| formula | space group | case | functional | remark | result |
|---|---|---|---|---|---|
| amorphous Si3N4 with 4.3×10¹⁴ cm⁻² NH2 and 4.3×10¹⁴ cm⁻² NH | - | reaction Ru(tmm)(CO)3 → Ru(tmm)(CO)2* + CO (Ru(tmm)(CO)3 = tricarbonyl(trimethylenemethane)ruthenium) at a full inhibitor layer of hexafluoroacetylacetone (enol) (bound by Hhfac + NH2* → C5HO2F6* + NH3; 1.7 per nm²), in-plane cell area 1.16 nm², pressure of the gas 10 Pa | transition-state theory on optB88-vdW//r2SCAN+rVV10 | not checked against measurements; an unconfirmed saddle; its edge-sharing tetrahedra may be unusually reactive; one patch of a glass that a learned potential made; the slab has a lower form; with estimated vibrations | log10 k_fwd (k_fwd in s⁻¹, adsorbed reactant) at 250 °C -9.6 |
| the reaction Ti(N(CH3)2)2(NH2)(Cp)* → Ti(N(CH3)2)(NH2)(Cp)* + N(CH3)2* on N/Ti-terminated TiN(100) | - | - | harmonic transition-state theory on optB88-vdW//rev-vdW-DF2 | the same calculation in rev-vdW-DF2 missed its lab check on barriers; the barrier may be too low, as DFT didn't follow the whole path | log10(k_f/s⁻¹) at 200 °C 8.2; log10(k_f/s⁻¹) at 300 °C 9.0; log10(k_f/s⁻¹) at 400 °C 9.6; log10 of the reverse rate constant in s⁻¹ at 300 °C, per site at unit coverages 2.5 |
| pair of neutral Ca and Re atoms in vacuum | - | energies in the center-of-mass system, collision at zero impact parameter, lowest state found | scalar-relativistic CCSD(T) | not checked against measurements; lacks spin-orbit coupling, which matters here | r_min at 3 eV 1.920 Å; r_min at 10 eV 1.605 Å; r_min at 30 eV 1.354 Å; r_min at 100 eV 1.079 Å |
| glassy InGaZnO4 | - | O atom (bonded to 1 In, 1 Ga and 1 Zn; 2.83 Å from the defect) at an O vacancy holding one H (charge +1; as H on metal; the missing O was bonded to 2 Ga and 1 Zn; nearest metals Zn at 2.2 Å, Ga at 2.2 Å, Ga at 2.4 Å, Zn at 2.8 Å and Ga at 3.2 Å) | DFT-r2SCAN | such values missed their lab check; a learned potential made the glass | C_Q(¹⁷O) 5.29 MHz; η_Q 0.82 |
| reaction Al(Me-amd)* → Al* + Me-amd* on Al-terminated θ-CuAl2(001) precovered with 8.2 N per nm² | - | 1.46 nm² cell, Me-amd: N,N'-dimethylacetamidinate | rev-vdW-DF2 | the saddle has no imaginary mode on a rigid slab; the surface itself rearranges; the search may have missed a lower arrangement of the layer; may include a further rebuilding of the surface; the barrier may be too low, as DFT didn't follow the whole path; DFT didn't follow the whole path | Al–N distance in the transition state, breaking bond 2.89 Å; ZPE correction to E_a,fwd 0.01 eV |
| cubic Mo (molybdenum) | Im-3m | Mo self-interstitial (Mo_i), molybdenum split-interstitial pair centered on an molybdenum lattice site, approx. ⟨22-1⟩-oriented | PBEsol + dilute-defect thermodynamics with r2SCAN vibrations | not checked against measurements | log₁₀ of the thermal-equilibrium defect concentration at 400 °C, in defects per lattice site -51.2 |
| zinc-blende cadmium telluride | - | Cu dopant on a Cd site (Cu_Cd) | DD-RSH-CAM | a further charge may be stable; this method missed its lab check | q_max (stable charge states) 0.00 e; lowest value of q among the stable charge states -1 e |
| polar Pca2₁ phase of HfO2 with 12.5 cat.% Al and 12.5 cat.% Ta | - | stress-free, one Hf24Al4Ta4O64 SQS, monodomain, 1 = long axis, 3 = polarization direction with fluorite as the nonpolar reference | r2SCAN+rVV10 | not checked against measurements | elastic stiffness coefficient c44 (Voigt notation) 79 GPa; elastic stiffness coefficient c55 (Voigt notation) 49 GPa; elastic stiffness coefficient c66 (Voigt notation) 100 GPa |
| loss of one H atom from adsorbed CH3C(CH2)(CH3)NH2 to the Cu(111) surface, leaving CH3C(CH)(CH3)NH2* and H* | - | - | harmonic transition-state theory on rev-vdW-DF2 | this method missed its lab check on barriers | log10(k_f/s⁻¹) at 200 °C 2.1; log10(k_f/s⁻¹) at 300 °C 4.0; log10(k_f/s⁻¹) at 400 °C 5.4; log10 of the reverse rate constant in s⁻¹ at 300 °C, per site at unit coverages 8.5 |
| hexagonal gallium nitride | - | B–vacancy defect pair (B_Ga–Vac_Ga), μ_tot(q = -2) = 1 μB, μ_tot(q = -3) = 0 μB | DFT-r2SCAN | such values missed their lab check | energy released on relaxing charge state -2 from the equilibrium geometry of charge state -3 to its own 0.36 eV; Huang–Rhys factor in charge state -2, starting from the geometry of charge state -3 6.9; effective vibrational energy ħΩ of the charge -2 state along the -2/-3 configuration coordinate 40 meV; energy released on relaxing charge state -3 from the equilibrium geometry of charge state -2 to its own 0.62 eV; Huang–Rhys factor in charge state -3, starting from the geometry of charge state -2 12; effective vibrational energy ħΩ of the charge -3 state along the -2/-3 configuration coordinate 47 meV |
| α-cristobalite SiO2(101) with 4.9 single silanols per nm² | - | reaction O-Hf(C5H5)(NMe2)(OH)* + H2O → O-Hf(C5H5)(OH)2* + HNMe2 (co-reactant's ligand exchange; following O-H* + HfCp(NMe2)3 → O-Hf(C5H5)(NMe2)2* + HNMe2 and then O-Hf(C5H5)(NMe2)2* + H2O → O-Hf(C5H5)(NMe2)(OH)* + HNMe2; the grafted Hf is bonded to one O of the surface), 1.63 nm² cell | r2SCAN+rVV10 | - | Bader atomic charge Q(Hf) of the reacting atom in the transition-state structure 2.54 e; Bader atomic charge Q(N) of the reacting atom in the transition-state structure -1.22 e |
| the reaction SiH4* → SiH3* + H* on Ru(10-11) | - | - | harmonic transition-state theory on r2SCAN+rVV10//rev-vdW-DF2 | the same calculation in rev-vdW-DF2 missed its lab check on barriers; a stray imaginary mode, so a lower structure may lie near; it probably has a faster way to split; no saddle was found on the path; further bonds break past the saddle | log10 of the reverse rate constant in s⁻¹ at 300 °C, per site at unit coverages 4.0; base-10 logarithm of the reactive sticking coefficient at 300 °C 0.0 |